DFT results

When Ga4Al4P7As (No. 156) is calculated with WC (remark: doubtful: it includes the strain energy of another functional's geometry), the heat of formation is -0.48 eV atom⁻¹.

When SnSi5Ge3C3 (No. 6) is calculated with LAK (remark: doubtful: it includes the strain energy of another functional's geometry), the heat of formation is 0.36 eV atom⁻¹.

When CuInSe2 (copper indium selenide) (No. 160) is calculated with PET-MAD-S 1.6 (machine-learned potential), the heat of formation is -0.51 eV atom⁻¹. When CuInSe2 (I-42d) is measured, the formation enthalpy is -200 kJ/mol.

We ran MACE-MPA-0 (machine-learned potential) on PrSbTe (No. 129) and found that its heat of formation is -1.20 eV atom⁻¹.

When SnGeO4 (Cmmm) is calculated with PBE+D3(BJ) (remark: doubtful: it includes the strain energy of another functional's geometry), the heat of formation is -1.51 eV atom⁻¹.

We ran PBE on Ta3AlSi2C5 (No. 8) (remark: doubtful: it includes the strain energy of another functional's geometry) and found that its heat of formation is 0.08 eV atom⁻¹.

When Cd3ZnTe4 (cadmium zinc telluride) (No. 215) is calculated with PBE, the heat of formation is -0.45 eV atom⁻¹.

We ran r²SCAN on InGa3AlPAs4 (No. 8) and found that its heat of formation is -0.48 eV atom⁻¹.

We ran LDA on TiGeSi (No. 43) (remark: doubtful: it includes the strain energy of another functional's geometry) and found that its heat of formation is -0.57 eV atom⁻¹.

When In2GaAs2Sb (No. 44) is calculated with PET-MAD-S 1.6 (machine-learned potential), the heat of formation is -0.33 eV atom⁻¹.

When LaNbO4 (lanthanum niobium oxide) (No. 88) is calculated with PBE, the heat of formation is -3.20 eV atom⁻¹.

We ran r²SCAN on InAlP2 (Cm) and found that its heat of formation is -0.54 eV atom⁻¹.

We ran PBE on GeSn2N4 (No. 6) (remark: doubtful: it includes the strain energy of another functional's geometry) and found that its heat of formation is 0.26 eV atom⁻¹.

When BaSrZnTeO6 (No. 216) is calculated with revTPSS, the heat of formation is -2.04 eV atom⁻¹.

When a two-dimensional (2D) nanosheet of MnPSe3 (No. 148) (layer number N = 1) is calculated with PET-OMat-S (machine-learned potential) (remark: not the ground state; doubtful: it includes the strain energy of another functional's geometry), the heat of formation is -0.27 eV atom⁻¹.

We ran PET-OMat-S (machine-learned potential) on the Co-Mn compound CoMn (No. 166) and found that its heat of formation is 0.06 eV atom⁻¹.